Cu6SbAsSe8 [Amm2] by DFT-PBEsol => density of states within about 0.4 eV of the Fermi level 0.521 states/eV per atom, energy of mixing from Cu3AsSe4 and Cu3SbSe4 in the Pmm2 structure 1.796 meV/atom
Hf2Ta2WC5 [R-3m], Mo substituting for W, 1 in 4 by DFT-r2SCAN => density of states within about 0.4 eV of the Fermi level 0.274 states/eV per atom
monoclinic La<sub>2</sub>ScPdO<sub>6</sub> [No. 12], V<sub>O</sub><sup>×</sup> (3-fold site), calculated in a cell of 30 atoms by DFT-r2SCAN (remark: doubtful: the average over energy may be far from the value at the Fermi level itself, and can even change the other way) => density of states within about 0.4 eV of the Fermi level 0.179 states/eV per atom
monoclinic La<sub>8</sub>Ag<sub>2</sub>Al [No. 12] by r2SCAN+SOC => density of states within about 0.4 eV of the Fermi level 1.005 states/eV per atom
UPdIn [P-62m] by DFT-r2SCAN => density of states within about 0.4 eV of the Fermi level 1.095 states/eV per atom, spin polarisation near the Fermi level 48.39 %, largest spin moment on one atom 2.451 μB [lab value: ordered moment 1.5 μB (ZrNiAl type, single crystal, for U, square-up +-++- structure below 8.5 K, neutron diffraction)]
tetragonal Ca<sub>2</sub>Cu<sub>3</sub>ZnGe<sub>4</sub> [No. 115], V<sub>Cu</sub><sup>×</sup> (4-fold site), calculated in a cell of 30 atoms by DFT-HSE06 => density of states within about 0.4 eV of the Fermi level 0.289 states/eV per atom
tetragonal Ba<sub>5</sub>SrMg<sub>4</sub> [No. 123] by r2SCAN+D3(BJ) => density of states within about 0.4 eV of the Fermi level 0.999 states/eV per atom
tetragonal Y<sub>3</sub>Pt<sub>2</sub>Ni [No. 123], Cu<sub>Ni</sub>, x_Cu = 25% by HISS (remark: doubtful: the k-mesh, or the interpolation on it, may be too coarse) => density of states within about 0.4 eV of the Fermi level 0.500 states/eV per atom
tetragonal Sc<sub>2</sub>Pt<sub>2</sub>Pd<sub>2</sub>ZnCd [No. 115] by DFT-r2SCAN => density of states within about 0.4 eV of the Fermi level 0.424 states/eV per atom
tetragonal UPS [No. 129], As<sub>S</sub>, 1 out of 8 by MS-B86bl => density of states within about 0.4 eV of the Fermi level 1.484 states/eV per atom, spin polarisation near the Fermi level 70.64 %, net spin moment of the cell 15.91 μB, largest spin moment on one atom 2.005 μB
PdAu9Ag2 [P4/mmm] by vdW-DF2 => density of states within about 0.4 eV of the Fermi level 0.295 states/eV per atom
rhombohedral FeCo<sub>2</sub> [No. 160], V<sub>Co</sub><sup>×</sup> (6-fold site), calculated in a cell of 24 atoms by DFT-r2SCAN => density of states within about 0.4 eV of the Fermi level 0.738 states/eV per atom, spin polarisation near the Fermi level -65.97 %, net spin moment of the cell 49.45 μB, largest spin moment on one atom 3.064 μB